* AuS2SeThTl (Cmcm): TM (remark: doubtful: it includes the strain energy of another functional's geometry) energy relative to the composition-weighted average of ThTlAuSe3 and ThTlAuS3 in their Cmcm forms 4.161 meV per atom